{"compound": "CHOH* on CO-precovered Rh(211), 9.4 CO nm⁻²", "system": "surface cell area 1.07 nm²", "method": "rev-vdW-DF2", "shortest C–Rh bond length between adsorbate and surface [Å]": 2.07, "r(C–H) within the adsorbate [Å]": 1.10, "r(C–O) within the adsorbate [Å]": 1.32, "r(O–H) within the adsorbate [Å]": 0.99}